[r²SCAN] Ti₁₀CoSnSb₄ in I422: bulk modulus = 126 GPa
[r²SCAN] iridium diboride in Pmmn: shear modulus = 107 GPa, Young's modulus = 286 GPa